First-principles data

barium cuprate [P4<sub>2</sub>/mmc, no. 131]
functional: r2SCANh
calculated min. direct gap: 1.93 eV
density: 6.46 g/cm^3
E<sub>compound</sub> − E<sub>competing</sub> phases: 33 meV/atom